Formula	Symmetry	System	Method	Remark	Result
monoclinic Ir₄Si₅	P2₁/m	cadmium replacing iridium (next to 3 Ir and 7 Si), 1 in every 16 substituted	DFT-PBEsol	-	electronic density of states near the Fermi level (within about 0.4 eV) 0.175 states/eV per atom
tetragonal CrFe₂Ni₉	P4/mmm	-	DFT-PBEsol	-	electronic density of states near the Fermi level (within about 0.4 eV) 1.023 states/eV per atom; DOS spin polarization near EF -11.95 %; largest local magnetic moment (spin contribution) 2.942 Bohr magnetons
tetragonal TaMn₂Ga	P4/mmm	vanadium replacing tantalum, 1 in every 8 substituted	DFT-PBEsol	doubtful	electronic density of states near the Fermi level (within about 0.4 eV) 0.693 states/eV per atom; DOS spin polarization near EF -58.84 %; cell spin magnetic moment 16.46 Bohr magnetons; largest local magnetic moment (spin contribution) 1.340 Bohr magnetons
rhombohedral ScZr₄Se₈	R3̄m	neutral carbon interstitial, 26-site supercell	HSE12s	-	electronic density of states near the Fermi level (within about 0.4 eV) 0.246 states/eV per atom
orthorhombic TaMoIr₃Co₃	Amm2	-	DFT-HSE06	doubtful: the cells may be in different spin or electronic states, so their differences needn't come from the stated change	electronic density of states near the Fermi level (within about 0.4 eV) 0.419 states/eV per atom
monoclinic Si₇C₃	Cm	aluminum replacing silicon (site 4 of 7), 1 in every 21 substituted	DFT-PBEsol	-	electronic density of states near the Fermi level (within about 0.4 eV) 0.128 states/eV per atom
La2Ni2GeSi	P4mm	-	DFT-r2SCAN	-	electronic density of states near the Fermi level (within about 0.4 eV) 0.727 states/eV per atom
Rh3IrGe4	Pm	neutral Ir interstitial, 32-atom cell	DFT-HSE06	-	electronic density of states near the Fermi level (within about 0.4 eV) 0.257 states/eV per atom
hexagonal HfZrSnN	P6̄m2	-	MS1	-	electronic density of states near the Fermi level (within about 0.4 eV) 0.426 states/eV per atom
L12 Fe3Ga	Pm-3m	Ru substituting for Ga, 1 in 8	SOGGA	doubtful	electronic density of states near the Fermi level (within about 0.4 eV) 0.867 states/eV per atom; DOS spin polarization near EF -6.13 %; cell spin magnetic moment 49.93 Bohr magnetons; largest local magnetic moment (spin contribution) 2.231 Bohr magnetons
trigonal In₃Au₃PdSn₂	P3m1	-	DFT-HSE06	-	electronic density of states near the Fermi level (within about 0.4 eV) 0.300 states/eV per atom
rhombohedral CoAuSn₆	R3̄	palladium replacing gold, 1 in every 4 substituted	DFT (LDA)	-	electronic density of states near the Fermi level (within about 0.4 eV) 0.569 states/eV per atom